Si23.6La6.7Al4.9O64.7 glass
functional: r²SCAN+rVV10
remark: a learned potential made the glass; this method failed its lab check; its conductivities tend to be low
Allen-Feldman thermal conductivity (100 K): 0.372 W/(m K)
Allen-Feldman thermal conductivity (150 K): 0.511 W/(m K)
Allen-Feldman thermal conductivity (200 K): 0.610 W/(m K)
Allen-Feldman thermal conductivity (250 K): 0.683 W/(m K)
Allen-Feldman thermal conductivity (400 K): 0.812 W/(m K)
Allen-Feldman thermal conductivity (500 K): 0.859 W/(m K)

amorphous In90Sn10 oxide
functional: r²SCAN+rVV10
remark: a learned potential made the glass; this method failed its lab check; its conductivities tend to be low
Allen-Feldman thermal conductivity (600 K): 0.912 W/(m K)

Zr19.8Hf9.2La5.1O65.8 glass
functional: r²SCAN+rVV10
remark: a learned potential made the glass; this method failed its lab check; its conductivities tend to be low
Allen-Feldman thermal conductivity (100 K): 0.442 W/(m K)
Allen-Feldman thermal conductivity (150 K): 0.621 W/(m K)
Allen-Feldman thermal conductivity (200 K): 0.750 W/(m K)
Allen-Feldman thermal conductivity (250 K): 0.840 W/(m K)
Allen-Feldman thermal conductivity (400 K): 0.978 W/(m K)
Allen-Feldman thermal conductivity (500 K): 1.02 W/(m K)

Hf12.3Al10.9Si9.1Zr2.8O64.9 glass
functional: r²SCAN+rVV10
remark: a learned potential made the glass; this method failed its lab check; its conductivities tend to be low
Allen-Feldman thermal conductivity (600 K): 0.929 W/(m K)

germanium-tellurium-selenium glass (26 at.% Ge, 36 at.% Te and 38 at.% Se)
functional: r²SCAN+rVV10
remark: a learned potential made the glass; this method failed its lab check; its conductivities tend to be low
Allen-Feldman thermal conductivity (600 K): 0.128 W/(m K)

Hf21.7Si15.1O42.3N20.9 glass
functional: r²SCAN+rVV10
remark: a learned potential made the glass; this method failed its lab check; its conductivities tend to be low
Allen-Feldman thermal conductivity (600 K): 0.798 W/(m K)

Al20.9Hf16.4O59.5N3.1 glass
functional: r²SCAN+rVV10
remark: a learned potential made the glass; this method failed its lab check; its conductivities tend to be low
Allen-Feldman thermal conductivity (100 K): 0.361 W/(m K)
Allen-Feldman thermal conductivity (150 K): 0.542 W/(m K)
Allen-Feldman thermal conductivity (200 K): 0.688 W/(m K)
Allen-Feldman thermal conductivity (250 K): 0.799 W/(m K)
Allen-Feldman thermal conductivity (400 K): 0.990 W/(m K)
Allen-Feldman thermal conductivity (500 K): 1.05 W/(m K)

amorphous La73Hf27 oxynitride with 6% N
functional: r²SCAN+rVV10
remark: a learned potential made the glass; this method failed its lab check; its conductivities tend to be low
Allen-Feldman thermal conductivity (100 K): 0.423 W/(m K)
Allen-Feldman thermal conductivity (150 K): 0.556 W/(m K)
Allen-Feldman thermal conductivity (200 K): 0.645 W/(m K)
Allen-Feldman thermal conductivity (250 K): 0.703 W/(m K)
Allen-Feldman thermal conductivity (400 K): 0.786 W/(m K)
Allen-Feldman thermal conductivity (500 K): 0.810 W/(m K)

B0.688N0.312:H glass (7 at.% H, 3.092 g/cm3)
functional: r²SCAN+rVV10
remark: a learned potential made the glass; the glass is under strong stress; this method failed its lab check; its conductivities tend to be low
Allen-Feldman thermal conductivity (100 K): 0.502 W/(m K)
Allen-Feldman thermal conductivity (150 K): 0.983 W/(m K)
Allen-Feldman thermal conductivity (200 K): 1.46 W/(m K)
Allen-Feldman thermal conductivity (250 K): 1.88 W/(m K)
Allen-Feldman thermal conductivity (400 K): 2.74 W/(m K)
Allen-Feldman thermal conductivity (500 K): 3.07 W/(m K)

amorphous Sn65In21Zn14 oxide
functional: r²SCAN+rVV10
remark: a learned potential made the glass; this method failed its lab check; its conductivities tend to be low
Allen-Feldman thermal conductivity (600 K): 0.905 W/(m K)

amorphous In68Sn32 oxide
functional: r²SCAN+rVV10
remark: a learned potential made the glass; this method failed its lab check; its conductivities tend to be low
Allen-Feldman thermal conductivity (100 K): 0.435 W/(m K)
Allen-Feldman thermal conductivity (150 K): 0.573 W/(m K)
Allen-Feldman thermal conductivity (200 K): 0.669 W/(m K)
Allen-Feldman thermal conductivity (250 K): 0.735 W/(m K)
Allen-Feldman thermal conductivity (400 K): 0.836 W/(m K)
Allen-Feldman thermal conductivity (500 K): 0.866 W/(m K)

germanium-antimony-tellurium glass (6 at.% Ge, 37 at.% Sb and 57 at.% Te)
functional: r²SCAN+rVV10
remark: a learned potential made the glass; this method failed its lab check; its conductivities tend to be low
Allen-Feldman thermal conductivity (100 K): 0.149 W/(m K)
Allen-Feldman thermal conductivity (150 K): 0.155 W/(m K)
Allen-Feldman thermal conductivity (200 K): 0.158 W/(m K)
Allen-Feldman thermal conductivity (250 K): 0.159 W/(m K)
Allen-Feldman thermal conductivity (400 K): 0.160 W/(m K)
Allen-Feldman thermal conductivity (500 K): 0.160 W/(m K)